Calculated properties

AlN(0001) fully capped at the top Al atoms by NH<sub>2</sub> (three in four) and NH<sub>3</sub> (one in four), recoil ejection of NH2 from the surface, single 5.31 eV recoil event, entire NH<sub>2</sub> fragment knocked perpendicularly away from the surface, initially held by 1 N–Al bond with its N atom 0.57 Å lower than the highest atom, lateral cell area 1.00 nm², 0 K by r2SCAN molecular dynamics → force on NH<sub>2</sub> at 6.83 fs (positive back toward the surface) 2.51 eV/Å, force on NH<sub>2</sub> at 14.23 fs (positive back toward the surface) 2.05 eV/Å, force on NH<sub>2</sub> at 22.91 fs (positive back toward the surface) 1.49 eV/Å, force on NH<sub>2</sub> at 33.41 fs (positive back toward the surface) 1.24 eV/Å, force on NH<sub>2</sub> at 45.41 fs (positive back toward the surface) 0.66 eV/Å, force on NH<sub>2</sub> at 60.41 fs (positive back toward the surface) 0.40 eV/Å